- rhombohedral Na<sub>4</sub>Sc<sub>3</sub>AlS<sub>8</sub> (space group R-3m): DFT-r2SCAN energy separation ΔE to the next valence band 0.00 eV
- monoclinic Y2O3 (space group C2/m): DFT-HSE06 calculated energy gap 5.6 eV; vs measured: Y2O3 (Ia-3): band gap = 5.6 eV (approximate value)
- CoIr4Ga3 (space group I4/mmm): DFT-r2SCAN Drude plasma energy ħΩ_p 4.71 eV, RMS Fermi velocity 8.18 ×10⁵ m/s, electrical resistivity times electron MFP 19.0 ×10⁻¹⁶ Ω m², minimum plasma energy ħω_p 4.16 eV, highest plasma frequency ω<sub>p</sub> in any direction 4.97 eV, ρ × λ (best axis) 17.4 ×10⁻¹⁶ Ω m²
- orthorhombic Ni<sub>2</sub>CoO<sub>2</sub>(BO<sub>3</sub>) (space group Pbam): r²SCAN+U net spin moment 0.2 μ_B/atom
- tetragonal SrLaRh<sub>2</sub>N<sub>2</sub> (space group P-4m2): DFT-r2SCAN 5d orbital population per La atom (occupied states) 1.7, centre of gravity of the occupied La 5d states with respect to the Fermi energy -2.77 eV, 4f orbital population per La atom (occupied states) 0.2, centre of gravity of the occupied La 4f states with respect to the Fermi energy -2.12 eV, 4d orbital population per Rh atom (occupied states) 8.0, centre of gravity of the occupied Rh 4d states with respect to the Fermi energy -2.50 eV
- Li3AgCl4 (space group Pmn21): DFT-r2SCAN calculated energy gap 4.2 eV
- monoclinic Rb<sub>2</sub>K<sub>3</sub>TeO<sub>6</sub> (space group C2/m): DFT-HSE06 calculated direct gap E<sub>g</sub>^dir 0.72 eV
- rhombohedral AcMgPbI (space group R-3m): DFT-HSE06 calculated energy gap 1.0 eV
- monoclinic La<sub>4</sub>Zn<sub>7</sub>Ge<sub>6</sub> (space group C2/m): DFT-r2SCAN Fermi-level density of states 0.35 per eV per atom
- Sc4AsSe4 (space group I4/m): DFT-r2SCAN CIE L* 65, CIELAB red-green coordinate a* -7, b* 4, chroma in the CIE L*a*b* colour space 8
- tetragonal LaNiO<sub>3</sub> (space group I4/mcm): r²SCAN+U unscreened intraband plasma energy 3.06 eV, smallest principal value of unscreened ħω_p 2.90 eV, ħω of the lowest plasmon 10.77 eV, solar absorptance of an opaque sample 70 %, visible light transmission (VLT) through a 10 nm film 74 %, width of the hyperbolic region 0.00 eV
- tetragonal ScPd<sub>2</sub>Cu (space group P4/mmm): DFT-r2SCAN Fermi-level density of states 0.25 per eV per atom
- orthorhombic Nb<sub>4</sub>CAs<sub>2</sub> (space group Pbam): DFT-r2SCAN ⟨V<sub>Bader</sub>⟩(Nb) 14.6 Å^3, ⟨V<sub>Bader</sub>⟩(C) 11.7 Å^3, ⟨V<sub>Bader</sub>⟩(As) 21.0 Å^3
- Rh3InC (space group Pm-3m): DFT-r2SCAN formation energy from the elements -0.2 eV atom⁻¹
- rhombohedral Cs<sub>3</sub>NbPoS<sub>3</sub> (space group R3m): r²SCAN+rVV10 ab-plane effective electron mass 1.7 m0, electron effective mass m<sub>e</sub>* along the c direction 1.0 m0
- arsenopyrite-type RuSbS: GW (G₀W₀@r²SCAN) calculated direct gap E<sub>g</sub>^dir 1.50 eV, QP weight at the VBM 0.75, quasiparticle residue at the bottom of the conduction band 0.73, calculated band gap in the presence of spin-orbit coupling 1.32 eV, calculated lowest direct bandgap including spin-orbit interaction 1.43 eV
- hexagonal BaZnSn (space group P6<sub>3</sub>/mmc): DFT-r2SCAN CIE L* 67, CIELAB red-green coordinate a* 12, b* -5, chroma in the CIE L*a*b* colour space 13
- CaIr2Al3 (space group Cmcm): DFT-r2SCAN Fermi-level density of states 0.40 per eV per atom
- orthorhombic Hg<sub>2</sub>PCl (space group Pmma): r²SCAN+rVV10 5d orbital population per Hg atom (occupied states) 9.9, occupied Hg 5d band center relative to the valence band maximum -6.12 eV, 3p orbital population per P atom (occupied states) 4.2, occupied P 3p band center relative to the valence band maximum -2.27 eV, 3p orbital population per Cl atom (occupied states) 5.7, occupied Cl 3p band center relative to the valence band maximum -1.99 eV
- triclinic Mn<sub>3</sub>(PO<sub>4</sub>)<sub>2</sub> (space group P-1): r²SCAN+U energy separation to the next valence band of the same spin 0.04 eV
- rhombohedral Sc<sub>4</sub>PtAg<sub>2</sub>In (space group R-3m): DFT-r2SCAN Sc 3d partial density of states at the Fermi level per eV per Sc atom 0.95, Pt 5d partial density of states at the Fermi level per eV per Pt atom 0.14, Ag 4d partial density of states at the Fermi level per eV per Ag atom 0.084, In 5s partial density of states at the Fermi level per eV per In atom 0.014, In 5p partial density of states at the Fermi level per eV per In atom 0.40
- tetragonal Ni<sub>5</sub>PdSbTe<sub>2</sub> (space group I4mm): DFT-r2SCAN bulk modulus K 110 GPa
- tetragonal Ba<sub>2</sub>MgGa<sub>3</sub>Sn<sub>4</sub> (space group P-4m2): DFT-r2SCAN absorption cross section per particle volume (C<sub>abs</sub>/V) for a small sphere immersed in water, 400 to 700 nm 12 μm²/μm³, absorption cross section per particle volume (C<sub>abs</sub>/V) for a small sphere immersed in water, 700 to 1350 nm 4.9 μm²/μm³
- Mn2ZrF8 (space group I-4): DFT-HSE06 calculated direct gap E<sub>g</sub>^dir 5.87 eV